Computed values

With r2SCAN on HSE06 geometries, we obtain for a N vacancy in gallium mononitride (charge +2, spin 1/2, about C3v symmetry, nucleus: Ga with 4 N at 1.93 to 2.00 Å, 5.3 Å from the atom with the most spin, mean of 3 alike) (remark: this charge is never the stable one) an e²qQ/h for ⁶⁹Ga of 17.0 MHz and a Voronoi spin population of the atom of 0.003 electrons.